DFT results

wurtzite-phase Al0.67Sc0.33N (0001) layer between two grounded Ti-terminated TiN (111) contacts, 8 cation planes thick, ordered alloy with zigzag chains of the rarer cation, rock-salt TiN strained to fit the film, abrupt single-domain model, with 1/3 H added for each outermost cation at its top interface, polarized away from the top interface, planes counted from the interface that the polarization points away from by r²SCAN+rVV10 (remark: not checked against measurements; the electrode is strained by up to 5.6%) -> mean net Bader charge on the cations of cation layer 7 2.22 e, mean net Bader charge on the cations of cation layer 8 1.74 e